- HgWO4 (I41/a): the Wannier-Mott model (on r2SCAN's masses and permittivity) exciton Bohr radius (Wannier-Mott model) 5.9 angstrom, exciton binding energy E_b (Wannier–Mott model) 0.243 eV
- MgCdZnP2 (P2/m, monoclinic): DFT (r2SCAN) total (electronic + ionic) dielectric constant 46.5